DFT results

hybrid DFT (HSE06) predicts that the (010) surface of ZnInGeAs3 [Cm] (4.1 Å film) has a VBM depth below vacuum of 5.52 eV. r²SCAN+rVV10 gives the (001) surface of MnTiF6 [Fm-3m] (7.9 Å film) a VBM depth below vacuum of 7.04 eV. WC predicts that the (100) face of MgPbSe2 [C2/m] (10.1-Å-thick slab) has a VBM depth below vacuum of 4.01 eV. DFT (PBEsol) gives the (010) face of orthorhombic ZnGeN2 [Pna2_1] (9.6-Å-thick slab) a VBM depth below vacuum of 6.06 eV.